DFT results

compound & symmetry & case & functional & total magnetization of the cell [Bohr magnetons] & largest atomic spin magnetic moment [Bohr magnetons] \\
\hline
MnBiNbO$_5$ & No. 1 & lead dopant on a bismuth site, 1 in 4 & BEEF-vdW & 1 & 4.463 \\